Calculated properties

CH2C(N)NH2 adsorbed on Ni/Si-terminated NiSi(111); rev-vdW-DF2; shortest C–Si bond length between adsorbate and surface: 1.97 Å; shortest N–Si bond length between adsorbate and surface: 1.75 Å; shortest N–Ni bond length between adsorbate and surface: 1.98 Å; C-H bond length of the adsorbed species: 1.10 Å; C–C bond distance in the adsorbate: 1.49 Å; longest C-N bond length in the adsorbate: 1.35 Å
one added water molecule (whole or as two hydroxyls) in amorphous InGaZnO4 of low density (4.75 g/cm³), at a site beside a void where it rests at charge 0 as two hydroxyls, with O bonded to Zn at 2.01 Å, In at 2.29 Å, In at 2.30 Å, and O bonded to Ga at 1.91 Å, In at 2.35 Å; r²SCAN (remark: a learned potential made the glass; not checked against measurements, and a related check on crystals missed; one site in one model); energy of two hydroxyls relative to the intact molecule: -0.52 eV
wz-GaN with a cation-site La concentration of 16.7%, (0001) film under -1% biaxial strain, one quasirandom Ga40La8N48 supercell, lowest of the unconstrained polarization-reversal paths found, 48 f.u. reversed; HSE06 on r2SCAN+rVV10 geometries; theoretical band gap E_g (at the transition state): 2.5 eV
F substitutional at the Se site of freestanding single-layer 1T-SnSe2; dielectric-dependent range-separated hybrid r2SCAN (remark: depends on the cell's size; such values missed their lab check); charge-state transition level (0/-) referenced to the VBM: 2.16 eV; charge-state transition level (0/-) under the CBM: 0.20 eV; CTL (0/-1) w.r.t. vacuum: -4.88 eV
HfO2 (Pca21), interstitial Cr; r2SCAN with HSE06 band edges (remark: a lower state may be missing; less sure for a partly filled d or f shell; a charge may not be stable; the host's gap may be too narrow); charge-state transition level (3+/2+) referenced to the VBM: 3.67 eV; charge-state transition level (3+/2+) under the CBM: 2.41 eV; charge-state transition level (2+/+) referenced to the VBM: 3.89 eV; charge-state transition level (2+/+) under the CBM: 2.20 eV
gaseous Te(NH2)2, name: diamidotellurium; B2GP-PLYP-D3(BJ)//ωB97X-D3(BJ) (remark: not checked against measurements); ionisation energy (vertical): 8.27 eV; AIE: 7.71 eV; AEA: 0.20 eV; anion vertical electron detachment energy (VEDE): 1.42 eV
N dangling bond (backed by three Ga) with added H near the interface of Al2O3 on GaN(0001), distance from interface 2 1.2 Å, within GaN, (000-1) N-face in contact with Al2O3; HISS (remark: one site in one model; a lower structure may be missing; not checked against measurements); reaction energy ΔE of passivation by atom exchange with H2 molecules, for a Fermi level in the middle of the GaN band gap (ΔE < 0 if exothermic): -2.25 eV
Al3Ni (Pnma), r2SCAN structure, axes c < a < b; PBEsol + Boltzmann transport with a constant relaxation time (remark: the same calculation in r2SCAN missed its lab check on Hall coefficients for a constant mean free path; a component's sign depends on the scattering that is assumed); ordinary Hall coefficient R_0 at 295 K in a weak field parallel to a (negative for electron-like carriers): 3.94 ×10⁻¹⁰ m³/C; ordinary R_H at 295 K (H ∥ b, low-field limit, negative if electron-like): -2.27 ×10⁻¹⁰ m³/C; low-field ordinary Hall coeff. (295 K, B ∥ c, n-type negative): 0.505 ×10⁻¹⁰ m³/C; ordinary ⟨R_H⟩ (295 K, B → 0, orientation average): 0.725 ×10⁻¹⁰ m³/C
hydroxylated m-ZrO2(-111), bridging OH coverage 4.5 nm⁻², reaction Mo(PhEt)2 → Mo(PhEt)* + PhEt (Mo(PhEt)2 = bis(ethylbenzene)molybdenum), at a gas pressure of 10 Pa, in a 1.33 nm² simulation cell; transition-state theory on r2SCAN+rVV10 (remark: this method missed its lab check on sticking probabilities; a higher saddle may lie on the way; a lower path may exist; an upper limit); common logarithm of the net per-site reaction rate in s⁻¹ at 150 °C, competition from other reactions ignored: -8.9; common logarithm of the net per-site reaction rate in s⁻¹ at 250 °C, competition from other reactions ignored: -7.4; common logarithm of the net per-site reaction rate in s⁻¹ at 350 °C, competition from other reactions ignored: -6.4; common logarithm of the net per-site reaction rate in s⁻¹ at 450 °C, competition from other reactions ignored: -5.6
reaction CCHCH2CCCH2CH2CO* + O* → CCHCHCCCH2CH2CO* + OH* on the Ru(0001) surface; optB88-vdW//rev-vdW-DF2 (remark: the same calculation in rev-vdW-DF2 missed its lab check); E_TS − E_IS, with the reactants adsorbed separately as the initial state: 1.52 eV
Cu2O(100) (native Cu oxide model, 5.6 bridging OH/nm²) vs. a-SiO2 (4.1 OH/nm²), initial uptake of bis(tert-butylimido)bis(dimethylamido)molybdenum with no inhibitor, 10 Pa precursor partial pressure; transition-state theory on HSE06-D3(BJ)//r2SCAN+rVV10 (no better than guessing on published processes) (remark: r2SCAN+rVV10 missed its lab check on sticking probabilities; first steps on ideal surfaces, not a film's selectivity; one patch of a glass that a learned potential made; the slab has a lower form; this approach missed its lab check on selectivity; uptake on SiO2 may be too high); log10 of the uptake rate on oxidised Cu over that on SiO2 at 150 °C: 0.0; log10 of the uptake rate on oxidised Cu over that on SiO2 at 250 °C: -0.3; log10 of the uptake rate on oxidised Cu over that on SiO2 at 350 °C: -1.6
polar orthorhombic (Pca21) Hf0.5Zr0.5O2 with Sn on 6.25% of the cation sites and uncompensated vacancies on 1.56% of the O sites, stress-free, one quasi-random Hf15Zr15Sn2O63 cell; HSE06 (remark: not checked against measurements); cell length a: 5.275 Å; b-axis lattice parameter: 5.037 Å; c lattice parameter: 5.083 Å